With rVV10, we obtain for Ag2 Mg1 S4 Sn1 (P-42m, #111) (biaxially strained by -2% in the (001) plane) an energy relative to the unstrained structure of 2.832 meV/atom and a mean in-plane stress σ_∥ (positive = tensile) of -0.944 GPa.

Calculations on O5 Se1 Ti6 (P-62m, #189) with CHGNet 0.3.0 (machine-learned potential) yield a mean atomic volume of 11.1 Å3/atom.

Calculations on Ca1 F6 Sr2 (Immm, #71) with PBEsol yield a shear modulus (VRH average) of 35.52 GPa, a Young's modulus (Voigt–Reuss–Hill average) of 92.33 GPa, a maximum phonon frequency at Γ (simulation cell) of 345.8 1/cm, a Poisson's ratio ν_H in the Hill approximation of 0.300, a polycrystalline longitudinal sound velocity of 5.539 km/s and a S-wave velocity of the polycrystalline material of 2.963 km/s.

With HSE06, we obtain for In2 N7 Sc3 Y2 (R3m, #160) (biaxially strained by -4.5% in the (0001) plane) a calculated electronic band gap of 1.24 eV.

Calculations on Al4 As4 In1 Sb1 (R3m, #160) with PBEsol yield a bulk modulus B of 64 GPa.

Calculations on Rh3 Sc1 (P6₃/mmc, #194) with HSE06 yield a C33 of 400.6 GPa, a C44 of 74.78 GPa, a Poisson's ratio ν_H in the Hill approximation of 0.298, a polycrystalline longitudinal sound velocity of 5.787 km/s, a S-wave velocity of the polycrystalline material of 3.106 km/s and a θ_D^el of 421.4 K.

With PBEsol, we obtain for Pt3 Sc4 (R-3m, #166) a C33 of 177.6 GPa, a C44 of 54.08 GPa, a Poisson's ratio ν_H in the Hill approximation of 0.332, a polycrystalline longitudinal sound velocity of 4.394 km/s, a S-wave velocity of the polycrystalline material of 2.206 km/s and a θ_D^el of 275.9 K.

With HSE06, we obtain for Bi1 Cs1 Na2 (R-3m, #166) a calculated electronic band gap of 0.33 eV.

With PBEsol, we obtain for C1 Hf1 Sb1 Zr1 (P6₃mc, #186) a mean atomic volume of 17.2 Å3/atom.

Calculations on Ag1 Au1 Be1 S4 Si1 (I-4, #82) with r2SCAN yield a relative permittivity ε_r (electronic contribution, averaged over directions) of 6.615, a polarization-averaged long-wavelength refractive index of 2.572 and a birefringence (n_e − n_o) of -0.095.

Calculations on Ga4PAs2Sb (P-42m) with GFN1-xTB (tight binding) yield a shear modulus (VRH average) of 27.93 GPa, a Young's modulus (Voigt–Reuss–Hill average) of 72.48 GPa, a C11 of 86.38 GPa, a C12 of 45.68 GPa, a C13 of 46.53 GPa and a C33 of 86.76 GPa.

Calculations on Au6AgPd (Cmmm) with r2SCAN yield a lowest Γ-point phonon frequency excluding acoustic modes (imaginary reported as negative) of 57.17 1/cm.